Simulation summary

crystal  symmetry  system  theory  result  experiment
RbMnCl3  P4/mbm  spins parallel  DFT (r2SCAN)  magnetization M 1.00 μB/atom  -
Au$_2$PtSc  P4/mmm, #123  -  DFT (r2SCAN)  formation enthalpy -0.69 eV atom⁻¹  -
BeSe  P$\bar{3}$m1, #164  on the lattice of BeS  HSE06+D3  calculated band gap 3.23 eV  unstrained BeSe (F-43m): band gap 4.2 eV
CoRu5Sn6  C2/m  +2.4% biaxial strain in the (001) plane  DFT (PBEsol)  magnetization M 0.24 μB/atom  -